DFT results

Calculations on the cubic cobalt diselenide (001) surface in Pa3̄ (5.8 Å thick layer) with r2SCAN yield a magnetization M of 0.33 μB per atom.
With r2SCAN, we obtain for N substituting for H in δ-TiH2 in Fm-3m (1 in 16) a DOS near E_F (about ±0.4 eV) of 0.387 states/eV per atom.
With HSE03, we obtain for a 2D sheet of ordered SnS₁.₅Se₀.₅ an ionization potential of 6.66 eV.
With LDA, we obtain for the In3 Lu1 (111) surface in Pm3̄m (5.2 Å thick layer) (remark: doubtful) a DOS near E_F (about ±0.2 eV) of 0.809 states/eV per atom.
Calculations on ordered Zr₀.₂₅Hf₀.₇₅N in C2/m with MACE-MPA-0 (machine-learned potential) yield an incompressibility of 271 GPa.
Calculations on the rock salt lead(II) telluride (001) surface (9.7 Å thick layer) with HSE06@PBE yield a calculated VBM–CBM gap of 1.23 eV. When bulk PbTe (rock salt, Fm-3m) is measured, the band gap is 0.31 eV (300 K).
With RPBE, we obtain for the α-quartz germanium oxide (0001) surface in P3₂21 (11.4 Å thick layer) an EA of 4.33 eV.
With revPBE+D3(BJ), we obtain for ZnPb3O4 in P4mm a calculated largest energy gap near the Fermi level of 1.637 eV and a calculated highest occupied to lowest unoccupied eigenvalue gap of 1.637 eV.
Calculations on I substituting for Se in Hg3SeTe2 in I-4m2 (1 in 5) with r2SCAN (remark: doubtful) yield a ΔE_sub of -0.06 eV.
With PBEsol, we obtain for the C14 zirconium dialuminide (101̄0) surface (4.6 Å thick layer) a DOS near E_F (about ±0.2 eV) of 0.888 states/eV per atom.
Calculations on a neutral vacant yttrium site (VY) in NaYS₂ (sodium yttrium sulfide) in R3̄m (28-atom supercell, elemental reference states) with SevenNet-l3i5 (machine-learned potential) yield a formation energy of 8.97 eV.
With PET-OMat-S (machine-learned potential), we obtain for a neutral B interstitial in Mo2CB in R-3m (28-atom cell, from the pure elements) a formation energy of 0.45 eV.
With r2SCAN+SOC, we obtain for the Au1 In1 Sn1 (112̄0) surface in R3̄m (4.7 Å thick layer) (remark: doubtful) a DOS near E_F (about ±0.2 eV) of 0.453 states/eV per atom.
With r2SCAN, we obtain for ScBiO2Se in Cmcm (remark: doubtful: the cell and its end members may not have kept one structure) a ΔH_mix relative to Bi₂O₂Se (I4/mmm) and Sc₂O₂Se (I4/mmm) of 42.15 meV atom⁻¹.
Calculations on In1 Li3 in I4/mmm with PBE yield an E_form of -0.25 eV/atom.
With PBEsol, we obtain for a neutral vacant tin site (VSn) in ordered Ge₀.₅Sn₀.₅S₀.₅Se₀.₅ in R3m (28-atom supercell) a mean radial shift ⟨Δr⟩ of the defect's first neighbours (negative if inward) of 0.080 angstrom and a maximum atomic displacement in the host lattice of 0.180 angstrom.
With r2SCAN, we obtain for Ag1 In1 in Pm an a-axis length of 5.472 angstrom, a b-axis length of 4.698 angstrom, a cell parameter along the c axis of 8.405 angstrom, a D_calc of 8.825 g/cm3, an avg. NN distance r_NN of 2.884 angstrom and a conventional unit cell angle β of 104.2 °.
With SevenNet-l3i5 (machine-learned potential), we obtain for the Ca1 F2 Hf1 O2 (112̄0) surface in R3m (3.7 Å thick layer) a γ_surf of 0.45 J m-2.
With rSCAN, we obtain for Au substituting for Pd in PdCu3 in P4/mmm (under -2% of biaxial strain in the (001) plane, 25% Au) (remark: doubtful: the cell isn't fully relaxed) a DOS near E_F (about ±0.4 eV) of 0.281 states/eV per atom.
With MACE-MPA-0 (machine-learned potential), we obtain for a neutral bismuth-on-sulfur antisite (BiS) in KBiS₂ (potassium bismuth sulfide) in R3̄m (28-atom supercell, elemental reference states) a formation energy of 2.25 eV.
With PBEsol, we obtain for the Pb3 S2 Se1 (001) surface in Immm (12.7 Å thick layer) an avg. NN distance r_NN of 2.791 angstrom, an extent of the slab's atomic coordinates along the surface normal of 10.59 angstrom and a shortest nearest-neighbor distance of 2.757 angstrom.
Calculations on ordered Hf₀.₅Zr₀.₂₅Ti₀.₂₅O₂ in I4̄ with SevenNet-0+D3(BJ) (machine-learned potential) yield a V/N of 10.9 Å3/atom.
With PBE, we obtain for arsenic on the silicon site (AsSi) (site 1 of 3) in ordered Sn₀.₅Ge₀.₁₂₅Si₀.₃₇₅ in Pmm2 (16.7% As-doped) an a-axis length of 4.408 angstrom, a b-axis length of 4.312 angstrom, a cell parameter along the c axis of 12.11 angstrom, a mean dopant-site bond length (CN = 4) of 2.644 angstrom and a lattice volume change on a per-atom basis of 1.735 %.
Calculations on antimony on the tin site (SbSn) (site 1 of 2) in ordered Sn₀.₂Si₀.₃Ge₀.₅ in Cm (1 out of 6) with r2SCAN (remark: doubtful: it includes the strain energy of another functional's geometry) yield a ΔE_sub of 0.65 eV.
With PET-OMat-S (machine-learned potential), we obtain for TaSiC2 in R3m a lowest zone-centre optic mode frequency (negative when imaginary) of 143.6 1/cm.
With PBE, we obtain for Ga2 Si16 W9 in P1 (near configuration) (remark: doubtful) a pair binding energy (negative = bound) of 0.116 eV.
Calculations on a neutral carbon-on-nitrogen antisite (CN) (next to 3 Nb and 3 Ta) in C1 N1 Nb1 Ta1 in P3m1 (32-atom supercell) with PBEsol yield a mean radial shift ⟨Δr⟩ of the defect's first neighbours (negative if inward) of -0.022 angstrom and a maximum atomic displacement in the host lattice of 0.042 angstrom.
Calculations on the (110) surface of TiVFe2 in P4/mmm (4.1 Å film) with PBEsol yield a work function of 4.44 eV.
With PBE+D3, we obtain for Ba1 Mg1 N1 Na2 O8 P1 in P3 (remark: doubtful: it includes the strain energy of another functional's geometry) an E_form of -2.08 eV/atom.
With PBEsol, we obtain for Al2 Co3 Fe1 in P3̄m1 a DOS near E_F (about ±0.4 eV) of 0.457 states/eV per atom, a spin polarization near E_F of 10.99 %, a largest on-site spin moment of 2.667 Bohr magnetons and a ΔH_mix relative to FeCo (Pm3̄m) and AlCo (Pm3̄m) of -3.652 meV atom⁻¹.
Calculations on Mo1 S8 Ta1 W2 in Pmm2 with r2SCAN+D3(BJ) yield an a-axis length of 3.210 angstrom, a b-axis length of 12.26 angstrom and a cell parameter along the c axis of 5.566 angstrom.
Calculations on nitrogen on the oxygen site (NO) (site 2 of 3) in theta-aluminium oxide (16.7% N-doped) with LDA yield a total magnetization of the cell of 1 Bohr magnetons and a largest on-site spin moment of 0.274 Bohr magnetons.